{"formula": "Ir(111) with Mn in a quarter of its top layer", "xc": "DFT (PBEsol)", "remark": "the added element's arrangement is assumed", "d-band centre of top-layer Ir relative to the Fermi level [eV]": -2.11, "d-band centre of top-layer Mn relative to the Fermi level [eV]": -0.63}
{"formula": "W(110) with a top layer of composition W0.75Ir0.25", "xc": "r²SCAN+rVV10", "remark": "the added element's arrangement is assumed", "d-band centre of top-layer Ir relative to the Fermi level [eV]": -2.32, "d-band centre of top-layer W relative to the Fermi level [eV]": -0.14}
{"formula": "two layers of pseudomorphic Ir on Rh(111)", "xc": "DFT (PBEsol)", "remark": "the added element's arrangement is assumed", "d-band centre of top-layer Ir relative to the Fermi level [eV]": -2.35}